Computed values

Task: estimate the DFT (r2SCAN) result for the TaB₂/Si(111) interface.
Answer: interface energy 1.33 J/m²